Simulation summary

r2SCAN gives cubic CaIn$_{2}$O$_{4}$ in Fd-3m (temperature: 300) a highest principal lattice thermal conductivity (LTC) at 300 K from an r2SCAN phonon BTE calculation of 14.62 W/(m·K), an isotropic average of the lattice thermal conductivity tensor at 300 K without isotopic disorder (phonon Boltzmann equation, r2SCAN meta-GGA) of 14.69 W/(m·K), a fractional four-phonon contribution to the inverse lifetime of heat-carrying phonons at 300 K from Boltzmann transport theory at the r2SCAN level of 3.7 %, a thermal-conductivity-weighted median phonon mean free path at 300 K from r2SCAN BTE calculations of 144.3 nm, a κ$_{L}$ along a at 300 K (BTE, r2SCAN) of 14.62 W/(m·K) and a lattice thermal conductivity along the b axis at 300 K (BTE, r2SCAN) of 14.62 W/(m·K).
r2SCAN gives Ni5ZnAl3Ge in R3m an enthalpy of formation of -0.48 eV/atom.
r2SCAN predicts that monoclinic GeLu$_{5}$Pb$_{3}$ in C2/m has a bulk elastic modulus of 66 GPa.
PBEsol, with HSE06's band energies gives β-NaFeO2-type GeN$_{2}$Zn a relative contribution of acoustic phonons to the resistivity for conduction electrons, to the nearest 5 per cent of 10 %, an electron transport lifetime τ$_{tr}$ of 130 fs, an electron mobility μ$_{e}$ along the most favorable axis, from full electron–phonon matrix elements of 1000 cm²/Vs, an abs(S) at n$_{e}$ = 10¹⁸ cm⁻³ (same model) of 250 μV/K, an electron density-of-states effective mass (HSE06) of 0.22 m0 and a weighted electron mobility μ(m*$_{DOS}$/m$_{e}$)^(3/2) of 100 cm²/Vs.
HSE06 with spin-orbit coupling where it matters, over all directions predicts that Ag2MgTe2 in P-3m1 has an electron effective mass m* of 0.22 m0.
r²SCAN+rVV10 predicts that rhombohedral CoFeSbSnTa$_{2}$ in R3m has an enthalpy of formation of -0.23 eV/atom.
r²SCAN+U predicts that orthorhombic Cu$_{2}$O$_{4}$Pd in Imma has a cell volume per atom of 10.7 Å³ per atom.
r²SCAN+U predicts that the (0001) trigonal CoKMn$_{2}$O$_{6}$ surface in P-31m (alternate slab termination) (remark: may be polar) has a surface energy γ of 1.04 J/m².
HSE06 predicts that triclinic N$_{4}$Nb$_{4}$O$_{12}$TiZr$_{3}$ in P1 has a computed E$_{g}$^dir of 3.21 eV, a computed band gap including spin-orbit coupling of 3.13 eV, a volumetric mass density of 5.97 g/cc and an energy above the convex hull of competing phases of 22 meV/atom.
HSEsol predicts that CsCuZnTiSe4 in Pc has a computed band gap including spin-orbit coupling of 2.64 eV and an energy above the convex hull of competing phases of 40 meV/atom.
r2SCAN predicts that hexagonal AlB$_{12}$Mg$_{2}$Ti$_{3}$ in P6/mmm (spin-orbit: if heavy) has a r2SCAN square-wire resistivity ρ (w = 8 nm, T = 300 K, any SOC correction included) of 17.5 μΩ·cm.
r2SCAN predicts that CsCl-type MgRh in Pm-3m has a net magnetization of 0.00 μB/atom.
r²SCAN+U predicts that triclinic LaNiO$_{4}$ in P-1 has a phonon mean free path at 50% cumulative lattice thermal conductivity at 300 K (BTE, r2SCAN+U) of 19.7 nm, a r2SCAN+U BTE 4ph share of heat-carrying phonon scattering at T = 300 K of 6.9 % and a κ$_{L}$/κ$_{L}$,bulk for 50 nm grains at 300 K (r2SCAN+U) of 63 %.
r²SCAN+U predicts that the (01-18) rhombohedral Ni$_{4}$O$_{5}$ surface in R-3m has an ionisation energy of 5.05 eV.
HSE06 gives monoclinic Bi$_{4}$O$_{4}$STe in P2/m an enthalpy of formation of -0.85 eV/atom.
r2SCAN gives CuAu-ordered GaAlN2 in P-4m2 (temperature: 300) a κ$_{L}$ along c at 300 K (r2SCAN-BTE) of 118.58 W/(m·K).